DFT results

Task: estimate the WC result for SrRu₂As₂ (I4/mmm) ([100] axis strained uniaxially by -3%).
Answer: mean density of states in a window of roughly ±0.2 eV centred on E_F 0.380 states/eV per atom

Q: What does DFT (PBE) give for cubic vanadium(III) nitride?
A: The mean density of states in a window of roughly ±0.2 eV centred on E_F is 0.850 states/eV per atom and the average electron speed at the Fermi level is 4.276 10⁵ m/s.

Q: What does rev-vdW-DF2 give for GaB3N2As2 (P3m1)?
A: The mean density of states in a window of roughly ±0.2 eV centred on E_F is 0.207 states/eV per atom.

Task: estimate the DFT-LDA result for Ti₂Ta₂Ru₅Ni (P4mm) (constrained to the Ti₂Ta₂Co₅Ni lattice).
Answer: mean density of states in a window of roughly ±0.2 eV centred on E_F 0.687 states/eV per atom

Q: What does optB88-vdW give for GeSi₂C₂Sn (Imm2) ([010] axis strained uniaxially by -0.5%)?
A: The mean density of states in a window of roughly ±0.2 eV centred on E_F is 0.254 states/eV per atom.

Q: What does r2SCAN+D3(BJ) give for SrGa2In2 (Imm2)?
A: The mean density of states in a window of roughly ±0.2 eV centred on E_F is 0.272 states/eV per atom.

Task: estimate the DFT-LDA result for TaReS₄ (P-6m2).
Answer: mean density of states in a window of roughly ±0.2 eV centred on E_F 0.706 states/eV per atom and largest single-site spin moment (m_max) 0.000 Bohr magnetons

Task: estimate the DFT (PBE) result for WAl (P-6m2).
Answer: mean density of states in a window of roughly ±0.2 eV centred on E_F 0.620 states/eV per atom and average electron speed at the Fermi level 6.201 10⁵ m/s

Task: estimate the GFN1-xTB (tight binding) result for TiS₂ (titanium disulphide) (P-3m1) (+3% biaxial (0001) strain at constant perpendicular cell length) (remark: doubtful: it relaxed to a cell whose proportions differ from the given one's by over 8%).
Answer: mean density of states in a window of roughly ±0.2 eV centred on E_F 0.446 states/eV per atom, average electron speed at the Fermi level 0.959 10⁵ m/s, elastic strain energy 12.98 meV per atom and average in-plane stress (tensile positive) 3.660 GPa

Q: What does DFT (PBEsol) give for WMo₂ (P-3m1)?
A: The mean density of states in a window of roughly ±0.2 eV centred on E_F is 0.810 states/eV per atom.

Task: estimate the SCAN result for Ga₄C (P-43m) (at 2 GPa).
Answer: mean density of states in a window of roughly ±0.2 eV centred on E_F 0.301 states/eV per atom

Task: estimate the DFT (PBEsol) result for W2GeSi3 (Cm) (-1% uniaxial strain along [001]).
Answer: mean density of states in a window of roughly ±0.2 eV centred on E_F 0.119 states/eV per atom, elastic strain energy 1.672 meV per atom and uniaxial stress (tension positive) -3.824 GPa